Computed values

formula & case & functional & remark & result \\
\hline
isolated slab with 5 metal-atom layers built from bulk P42/nmc Hf$_{0.5}$Zr$_{0.5}$O$_{2}$ in the (101) orientation & Miller indices referred to a 3.6 × 3.6 × 5.2 Å cell, alternating Hf and Zr planes, 2 O replaced by NH per 45 Å² cell on each surface & r2SCAN+rVV10 & not checked against measurements; sensitive to the arrangement of H; the k-mesh can miss a band edge & surface ionization potential on the side where the vacuum level lies higher 5.49 eV; depth of the valence band maximum below the lower of the two surface vacuum levels 5.45 eV; EA (higher-vacuum-level surface) 1.83 eV; χ (surface with lower E$_{vac}$) 1.79 eV; theoretical E$_{gap}$ (counting any surface states) 3.66 eV \\
freestanding (110)-oriented cubic Fm-3m HfO$_{2}$ thin film with a thickness of 3 cation layers & unpassivated, symmetry enforced & r2SCAN+rVV10 & the same calculation in HSE06 missed its lab check; keeps its phase only while its symmetry is held; the k-mesh can miss a band edge & ionization energy (IE) from the bulk VBM to the mean vacuum level of the two faces 5.60 eV \\
a free-standing (111) film of 2 cation layers cut from brookite (Pbca) TiO2 & indexed on a 9.2 × 5.4 × 5.1 Å cell, bare & one-shot HSE06 on r2SCAN+rVV10 orbitals and geometries & not checked against measurements; the k-mesh can miss a band edge & surface ionization potential on the side where the vacuum level lies higher 8.47 eV; depth of the valence band maximum below the lower of the two surface vacuum levels 8.36 eV \\
a free-standing (001) film of 6 cation layers cut from monoclinic (P21/c) ZrO2 & with 2 × (O replaced by NH) on each face per 27 Å² cell & one-shot HSE06 on r2SCAN+rVV10 orbitals and geometries & not checked against measurements; sensitive to the arrangement of H; the k-mesh can miss a band edge & ionization energy averaged over both surfaces 6.13 eV; E$_{ea}$ averaged over the two sides 1.65 eV; theoretical E$_{gap}$ (counting any surface states) 4.48 eV \\